{"formula": "Nb2V3Fe", "sg": "R-3m, No. 166", "xc": "HSE06 hybrid DFT", "elastic stiffness c44 [GPa]": 92.41, "Poisson's ratio (Voigt–Reuss–Hill average)": 0.329, "polycrystalline P-wave velocity [km s⁻¹]": 6.703, "polycrystalline shear wave velocity [km s⁻¹]": 3.381, "Debye temperature (elastic) [K]": 465.4}
{"formula": "V3Cr2W7", "sg": "Immm, No. 71", "xc": "HSE12s", "computed bandgap energy [eV]": 0.00}
{"formula": "In3P2As", "sg": "P-3m1, No. 164", "case": "+0.5% uniaxial strain along [0001]", "xc": "r2SCAN+D3(BJ)", "computed bandgap energy [eV]": 0.00}
{"formula": "ZnIn2SiO6", "sg": "R-3, No. 148", "xc": "DFT (PBEsol)", "enthalpy of formation [eV per atom]": -1.85}
{"formula": "Lu2ScInO", "sg": "P4/mmm, No. 123", "case": "on the lattice of Y2ScInO", "xc": "r2SCAN meta-GGA", "mean nearest-neighbour distance [Å]": 2.499, "⟨d⟩ from the Lu site to its 2 NNs [Å]": 2.402}
{"formula": "La2HfZrO7", "sg": "Cm, No. 8", "case": "at 5 GPa", "xc": "r2SCAN meta-GGA", "computed bandgap energy [eV]": 3.42}
{"formula": "caesium hexachloroantimonate", "sg": "R-3, No. 148", "case": "+2.4% biaxial strain in the (0001) plane", "xc": "r2SCAN meta-GGA", "computed bandgap energy [eV]": 2.43}
{"formula": "IrNiSi", "sg": "P42/mmc", "xc": "MACE-MPA-0 (machine-learned potential)", "enthalpy of formation [eV per atom]": -0.47}